{"formula": "C10H8Cl2N2S2Si", "sg": "P-1", "xc": "HSE", "calculated band gap [eV]": 3.46}
{"formula": "O3-type sodium cobalt oxide", "xc": "HSE", "calculated band gap [eV]": 4.09}
{"formula": "K3Tl3NiF8", "sg": "R-3m", "xc": "HSE", "calculated band gap [eV]": 4.38}
{"formula": "Ba3Ca2Sb4", "sg": "C2/m", "xc": "HSE", "calculated band gap [eV]": 0.15}
{"formula": "TaMnRhPt", "sg": "Pmmm", "xc": "r²SCAN", "calculated band gap [eV]": 0.00}
{"formula": "CsKTiSeS2", "sg": "C2/m", "xc": "HSE", "calculated band gap [eV]": 2.24}
{"formula": "U2O(PO4)2", "sg": "Cmce", "xc": "HSE", "calculated band gap [eV]": 3.55}
{"formula": "RbCaUBr6", "sg": "P-31c", "xc": "HSE", "calculated band gap [eV]": 3.30}